DFT (PBEsol) predicts that Ag 5-mer on Si(111) with a complete CH$_{3}$ termination of one CH$_{3}$ on every top Si atom (adsorbed without reacting with the surface) (remark: the same calculation in r2SCAN+rVV10 missed its lab check; the program warned about an electronic state) has an energy of the heaped or upright form less the flat-lying form of 0.00 eV.
r2SCAN-D4//ωB97X-D3(BJ) predicts that the gas-phase dissociative ionization e⁻ + MeNH2 → CH2NH2⁺ + H + 2 e⁻ (parent molecule: methylamine) has a 0 K thermochemical threshold energy of 10.16 eV.
r2SCAN+rVV10 predicts that the reaction C4H9S* + H2 → BuSH + H* at a full inhibitor layer of butanethiol (bound by BuSH → C4H9S* + ½ H2; 5.7 per nm²) on clean ruthenium (0001) surface (supercell area of 1.57 nm²) (remark: this method missed its lab check on layers' densities and losses; a higher saddle may lie on the way; a lower path may exist; the saddle may be that of another motion) has a transition-state energy referenced to the reactants at infinite separation of 0.68 eV and a maximum barrier from a local minimum on the reaction path of 1.36 eV.
CCSD(T)//ωB97X-D3(BJ) gives the gas-phase dissociative ionization e⁻ + GaMe(OSiH3) → Ga(OSiH3) + CH3⁺ + 2 e⁻ (remark: not checked against measurements) a 0 K thermochemical threshold energy of 10.56 eV.
r2SCAN+rVV10 gives MoO$_{2}$Cl$_{2}$ adsorbed on H-terminated Ge(100)-(2×1) with one H per dimer atom (molecular adsorbate, areal density 0.78 nm⁻²) (remark: at best metastable, as a reacted form is lower in r2SCAN+rVV10) a minimum non-bonding separation of adsorbate Mo from surface H of 2.59 Å, a largest Mo-Cl bond length change upon adsorption of 0.017 Å and a largest Mo-O bond length change upon adsorption of 0.011 Å.
r2SCAN+rVV10 gives the band of the symmetric Si-H stretch of SiH3 bonded to O (one mode per cell) at the reacting site after the step O-H* + SiH3(NSi2H6) → O-SiH3* + disilazane on hydroxylated α-Al2O3(0001), with 15.3 bridging OH per nm² (1.4 nm² cell) (remark: not checked against measurements; the product may have lower forms) an infrared intensity per cell for polarization perpendicular to the surface of 33 km/mol.
r2SCAN+rVV10 predicts that the reaction [I]* + HfCp(NMe2)3 → NMe2* + [I]Hf(C5H5)(NMe2)2 (HfCp(NMe2)3 = (cyclopentadienyl)tris(dimethylamido)hafnium) at a full inhibitor layer of iodoethane (bound by EtI → C2H5* + I*; 1.7 per nm²), less one molecule per cell, on OH-terminated amorphous HfO$_{2}$ (6.7 OH nm⁻²) (supercell area of 1.19 nm²) (remark: not checked against measurements; one patch of a glass that a learned potential made) has a transition-state energy referenced to the reactants at infinite separation of 0.31 eV and a ΔE‡ (from the adsorbed state) of 1.67 eV.
transition-state theory on r2SCAN+rVV10 gives the reaction [C2H3O2]* + MoF6 → F* + [C2H3O2]MoF5 at a full inhibitor layer of acetic acid (bound by AcOH + OH* → C2H3O2* + H2O; 3.4 per nm²), less one molecule per cell, on OH-terminated amorphous SiO$_{2}$ (4.1 OH nm⁻²) (1.45 nm² surface unit cell, gas-phase pressure of 10 Pa) (remark: not checked against measurements; from a constrained structure, not a true saddle; one patch of a glass that a learned potential made; the slab has a lower form; with estimated vibrations) a common logarithm of the net per-site reaction rate in s⁻¹ at 250 °C, competition from other reactions ignored of -3.6, a common logarithm of the net per-site reaction rate in s⁻¹ at 400 °C, competition from other reactions ignored of -2.7 and a common logarithm of the net per-site reaction rate in s⁻¹ at 550 °C, competition from other reactions ignored of -2.2.
hybrid DFT (HSE06) predicts that aluminum in an interstitial position in 2H-WSe$_{2}$ (remark: a lower state may be missing; a further charge may be stable; a charge may not be stable; this method missed its lab check) has a maximum stable charge state of 3 e.
DFT (r2SCAN) predicts that a Ga atom (bonded to 4 O; 3.14 Å from the defect) at an O vacancy holding two H (charge +2; as one H on metal and a hydroxyl; the missing O was bonded to 1 In, 2 Ga and 1 Zn; nearest metals Ga at 1.7 Å, Ga at 2.2 Å, In at 2.4 Å, Zn at 2.5 Å and Zn at 3.6 Å) in a-InGaZnO (In:Ga:Zn = 1:2:1) (remark: not checked against measurements; a learned potential made the glass; without the cell's charged background, about 0.2 eV higher per unit of positive charge; with the core hole its sign may differ) has a Ga 1s BE shift (initial state only) vs. mean Ga BE of the defect-free film of -0.14 eV and a Ga 1s BE shift (initial state only, same atom, defective minus pristine) of 0.02 eV.
transition-state theory on RPBE gives a lone copper atom on cobalt (0001) carrying 25% of a monolayer of nitrogen (remark: not checked against measurements; the added element's arrangement is assumed) a single-path hopping rate in the most favourable direction at 25 °C of 3.6e+10 s⁻¹ and a single-path hopping rate in the most favourable direction at 100 °C of 8.9e+10 s⁻¹.
DFT (r2SCAN) gives an O atom (bonded to 1 In, 1 Ga and 2 Zn; 2.36 Å from the defect) at an O vacancy (charge 0; the missing O was bonded to 2 Ga and 1 Zn; nearest metals Ga at 1.5 Å, Ga at 1.6 Å, Zn at 1.9 Å, Zn at 3.1 Å and Ga at 3.7 Å) in reduced-density amorphous InGaZnO$_{4}$ (ρ = 5.24 g cm⁻³) (remark: such values missed their lab check; a learned potential made the glass) a nuclear quadrupole coupling constant C_Q of ¹⁷O of 3.27 MHz and an asymmetry parameter of the nuclear quadrupole interaction of 0.40.